At the r²SCAN+rVV10 level, the sodium lanthanum cerium selenide Na4La3CeSe8 [R-3m] shows a net magnetic moment μ of 0.06 Bohr magnetons per atom.

According to DFT (r2SCAN), the barium platinum arsenide Ba2Pt8As [Amm2] has a Bader volume averaged over Ba sites of 22.2 Å3, a Bader volume averaged over Pt sites of 19.8 Å3 and a Bader volume averaged over As sites of 15.5 Å3.

At the DFT (r2SCAN) level, InCu2BS4 [I-4] shows an in-plane (ab) hole effective mass of 1.4 m₀ and a mh* along c of 1.6 m₀.

At the r²SCAN+rVV10 level, C16H13ClN2O3 [Cc] shows a principal component of the electric field gradient at the chlorine site of 34.5 ×10²¹ V/m², a quadrupole asymmetry parameter for chlorine of 0.10, a size of the Cl NMR quadrupolar coupling CQ of 68.2 MHz and a highest Cl NQR frequency of 34.2 MHz.

According to DFT (r2SCAN), intermetallic CuAg2Zn [Imm2] has a real relative permittivity (n² − k²) at 633 nm of -19 and a dielectric loss factor ε″ at 633 nm wavelength of 3.5.

At the r²SCAN+U level, Mn2P3O10 [P-1] shows an elastic stiffness C44 of 21.1 GPa, an elastic stiffness C55 of 32.4 GPa, an elastic stiffness C66 of 25.0 GPa, an elastic stiffness C14 of 7.9 GPa, an elastic stiffness C15 of 1.0 GPa and an elastic stiffness C16 of 14.4 GPa.

At the DFT (r2SCAN) level, the yttrium scandium platinum silicide YScPt4Si2 [Amm2] shows an Y 4d orbital occupancy per atom of 2.3, a mean energy of the filled yttrium 4d states measured from the Fermi level of -3.15 eV, a Sc 3d orbital occupancy per atom of 1.8, a mean energy of the filled scandium 3d states measured from the Fermi level of -2.48 eV, a Pt 5d orbital occupancy per atom of 9.0 and a mean energy of the filled platinum 5d states measured from the Fermi level of -3.93 eV.

According to DFT (r2SCAN), intermetallic Sc4Zn3Ga [R-3m] has an imaginary dielectric function ε2 (interband only) at 0.5 eV of 15, an imaginary dielectric function ε2 (interband only) at 0.75 eV of 4.8, an imaginary dielectric function ε2 (interband only) at 1 eV of 7.2, an imaginary dielectric function ε2 (interband only) at 1.25 eV of 18, an imaginary dielectric function ε2 (interband only) at 1.5 eV of 25 and an imaginary dielectric function ε2 (interband only) at 2 eV of 20.